{"compound": "GeMgY", "space_group": "I4/mmm", "method": "DFT (r2SCAN)", "Y 4d partial density of states at the Fermi level per eV per Y atom": 0.62, "Ge 4s partial density of states at the Fermi level per eV per Ge atom": 0.011, "Ge 4p partial density of states at the Fermi level per eV per Ge atom": 0.23}
{"compound": "In3La2SnTe6", "space_group": "C2/m", "method": "r²SCAN+rVV10", "La 5d partial density of states at the Fermi level per eV per La atom": 0.33, "La 4f partial density of states at the Fermi level per eV per La atom": 0.043, "In 5s partial density of states at the Fermi level per eV per In atom": 0.46, "In 5p partial density of states at the Fermi level per eV per In atom": 0.037, "Sn 5s partial density of states at the Fermi level per eV per Sn atom": 0.15, "Sn 5p partial density of states at the Fermi level per eV per Sn atom": 0.17}